{"formula": "Ta in place of one Pt atom 4.6 Å below the Pt(111) surface", "xc": "BEEF-vdW on rescaled rev-vdW-DF2 geometries", "remark": "the same calculation in rev-vdW-DF2 missed its lab check on pure metals", "substitution energy (Ta taken from solid Ta, Pt returned to solid Pt) [eV]": -3.52}
{"formula": "Na substituted at the W position in non-crystalline W2N", "case": "averaged over sites", "xc": "RPBE on r²SCAN geometries", "remark": "not checked against measurements; a learned potential made the glass", "substitution energy (against bulk Na and bulk W) [eV]": 2.48}
{"formula": "O in place of one Ru atom 4.2 Å below the Al/Ru-terminated RuAl(110) surface", "case": "O relaxes off the site", "xc": "RPBE on rescaled rev-vdW-DF2 geometries", "remark": "the same calculation in rev-vdW-DF2 missed its lab check on pure metals", "substitution energy (O taken from gaseous H2O minus H2, Ru returned to solid Ru) [eV]": 2.86}
{"formula": "Co(0001) (FM state) with B on one Co site 1.9 Å deep", "xc": "rev-vdW-DF2", "remark": "this method missed its lab check on pure metals", "substitution energy (B taken from gaseous BH3 minus 3/2 H2, Co returned to ferromagnetic solid Co) [eV]": -0.09, "segregation energy (from the like site 4.0 Å deep, negative if this site is favored) [eV]": 0.06}
{"formula": "Hf in place of one Cu atom 1.2 Å below the Cu(110) surface", "xc": "BEEF-vdW on rescaled rev-vdW-DF2 geometries", "remark": "the same calculation in rev-vdW-DF2 missed its lab check on pure metals", "substitution energy (Hf taken from solid Hf, Cu returned to solid Cu) [eV]": 0.19, "segregation energy (from the like site 3.7 Å deep, negative if this site is favored) [eV]": -0.17}
{"formula": "magnesium incorporated at one lattice site of the aluminum plane that terminates the (001) surface of theta-phase CuAl2", "xc": "RPBE on rescaled rev-vdW-DF2 geometries", "remark": "the same calculation in rev-vdW-DF2 missed its lab check on pure metals; run without spin, though it may be magnetic", "substitution energy (Mg taken from solid Mg, Al returned to solid Al) [eV]": -0.21, "segregation energy (from the like site 4.7 Å deep, negative if this site is favored) [eV]": -0.26}
{"formula": "Si in place of one Ir atom 3.8 Å below the Ir(100) surface", "xc": "BEEF-vdW on rescaled rev-vdW-DF2 geometries", "remark": "the same calculation in rev-vdW-DF2 missed its lab check on pure metals; the real surface reconstructs, unlike this one", "substitution energy (Si taken from solid Si, Ir returned to solid Ir) [eV]": -0.20}
{"formula": "Si-terminated (112) slab of tetragonal MoSi2 with Mg substituted at one Si site 0.5 Å below the surface", "xc": "r²SCAN+rVV10 on rescaled rev-vdW-DF2 geometries", "remark": "the same calculation in rev-vdW-DF2 missed its lab check on pure metals", "substitution energy (Mg taken from solid Mg, Si returned to solid Si) [eV]": -0.08, "segregation energy (from the like site 4.4 Å deep, negative if this site is favored) [eV]": -1.52}
{"formula": "Br in place of one Ru atom 0.3 Å below the Ru(10-11) surface", "case": "Br relaxes off the site", "xc": "BEEF-vdW on rescaled rev-vdW-DF2 geometries", "remark": "the same calculation in rev-vdW-DF2 missed its lab check on pure metals", "substitution energy (Br taken from gaseous HBr minus ½ H2, Ru returned to solid Ru) [eV]": -0.67, "segregation energy (from the like site 4.4 Å deep, negative if this site is favored) [eV]": -4.99}
{"formula": "Mg in place of one Ir atom 3.5 Å below the Si-terminated IrSi(011) surface", "case": "axes b < a < c", "xc": "rev-vdW-DF2", "remark": "this method missed its lab check on pure metals", "substitution energy (Mg taken from solid Mg, Ir returned to solid Ir) [eV]": 0.50}
{"formula": "Mo in place of one Si atom 2.5 Å below the Si-terminated tetragonal WSi2(112) surface", "xc": "rev-vdW-DF2", "remark": "this method missed its lab check on pure metals", "substitution energy (Mo taken from solid Mo, Si returned to solid Si) [eV]": 1.76, "segregation energy (from the like site 4.4 Å deep, negative if this site is favored) [eV]": -0.29}
{"formula": "single copper atom substituted into the tantalum lattice 2.2 Å beneath the (110) face", "xc": "r²SCAN+rVV10 on rescaled rev-vdW-DF2 geometries", "remark": "the same calculation in rev-vdW-DF2 missed its lab check on pure metals", "substitution energy (Cu taken from solid Cu, Ta returned to solid Ta) [eV]": 1.01, "segregation energy (from the like site 4.6 Å deep, negative if this site is favored) [eV]": 0.30}
{"formula": "Pt in place of one Si atom in the top plane of the Si-terminated Mo3Si(110) surface", "xc": "RPBE on rescaled rev-vdW-DF2 geometries", "remark": "the same calculation in rev-vdW-DF2 missed its lab check on pure metals", "substitution energy (Pt taken from solid Pt, Si returned to solid Si) [eV]": 1.02, "segregation energy (from the like site 3.2 Å deep, negative if this site is favored) [eV]": 0.27}
{"formula": "I in place of one Pt atom 4.0 Å below the Si-terminated PtSi(011) surface", "case": "axes b < a < c", "xc": "rev-vdW-DF2", "remark": "this method missed its lab check on pure metals; a whole plane shifted sideways, so it may depend on the slab's size; metastable, as a structure with a displaced host atom lies over 1 eV lower", "substitution energy (I taken from gaseous HI minus ½ H2, Pt returned to solid Pt) [eV]": 5.62}
{"formula": "single arsenic atom substituted into the rhodium lattice 5.2 Å beneath the (110) face", "xc": "BEEF-vdW on rescaled rev-vdW-DF2 geometries", "remark": "the same calculation in rev-vdW-DF2 missed its lab check on pure metals", "substitution energy (As taken from gaseous AsH3 minus 3/2 H2, Rh returned to solid Rh) [eV]": -0.94}
{"formula": "Ru in place of one Ni atom 5.2 Å below the ferromagnetic Ni(100) surface", "xc": "r²SCAN+rVV10 on rescaled rev-vdW-DF2 geometries", "remark": "the same calculation in rev-vdW-DF2 missed its lab check on pure metals", "substitution energy (Ru taken from solid Ru, Ni returned to ferromagnetic solid Ni) [eV]": 0.42}
{"formula": "Ti_Si in δ-Ni2Si(100) (Ni termination, depth 3.5 Å)", "case": "lattice constants ordered b < a < c", "xc": "RPBE on rescaled rev-vdW-DF2 geometries", "remark": "the same calculation in rev-vdW-DF2 missed its lab check on pure metals; the clean slab may be magnetic", "substitution energy (Ti taken from solid Ti, Si returned to solid Si) [eV]": 0.68}
{"formula": "Ti(0001) with one top-layer Ti atom replaced by Ta", "xc": "rev-vdW-DF2", "remark": "this method missed its lab check on pure metals; magnetic, but relaxed without spin", "substitution energy (Ta taken from solid Ta, Ti returned to solid Ti) [eV]": 0.46}
{"formula": "Cl in place of one Al atom 2.7 Å below the Al-terminated γ-TiAl(110) surface", "case": "indices of the four-atom cell, Cl relaxes off the site", "xc": "rev-vdW-DF2", "remark": "this method missed its lab check on pure metals", "substitution energy (Cl taken from gaseous HCl minus ½ H2, Al returned to solid Al) [eV]": 2.11, "segregation energy (from the like site 5.5 Å deep, negative if this site is favored) [eV]": -0.06}
{"formula": "Al3Ti(110) slab with one Ta atom substituted at the Ti site 4.0 Å below its Al-terminated surface", "xc": "r²SCAN+rVV10 on rescaled rev-vdW-DF2 geometries", "remark": "the same calculation in rev-vdW-DF2 missed its lab check on pure metals", "substitution energy (Ta taken from solid Ta, Ti returned to solid Ti) [eV]": 0.21}
{"formula": "B in place of one Si atom in the top plane of the Si/Ti-terminated C54-TiSi2(131) surface", "case": "axes a < b < c, B relaxes off the site", "xc": "BEEF-vdW on rescaled rev-vdW-DF2 geometries", "remark": "the same calculation in rev-vdW-DF2 missed its lab check on pure metals", "substitution energy (B taken from gaseous BH3 minus 3/2 H2, Si returned to solid Si) [eV]": -0.07, "segregation energy (from the like site 4.6 Å deep, negative if this site is favored) [eV]": -0.86}
{"formula": "B in place of one Ti atom 3.8 Å below the Si/Ti-terminated Ti5Si3(0001) surface", "case": "B relaxes off the site", "xc": "r²SCAN+rVV10 on rescaled rev-vdW-DF2 geometries", "remark": "the same calculation in rev-vdW-DF2 missed its lab check on pure metals; the slab may have a lower magnetic state", "substitution energy (B taken from gaseous BH3 minus 3/2 H2, Ti returned to solid Ti) [eV]": 2.20}
{"formula": "germanium incorporated at one Si lattice site 0.4 Å beneath the NbSi2(10-12) surface (Si-terminated)", "xc": "rev-vdW-DF2", "remark": "this method missed its lab check on pure metals", "substitution energy (Ge taken from solid Ge, Si returned to solid Si) [eV]": -0.20, "segregation energy (from the like site 4.1 Å deep, negative if this site is favored) [eV]": -0.58}
{"formula": "single nickel atom substituted into the palladium lattice 4.5 Å beneath the (111) face", "xc": "r²SCAN+rVV10 on rescaled rev-vdW-DF2 geometries", "remark": "the same calculation in rev-vdW-DF2 missed its lab check on pure metals; magnetic, but relaxed without spin", "substitution energy (Ni taken from ferromagnetic solid Ni, Pd returned to solid Pd) [eV]": 0.26}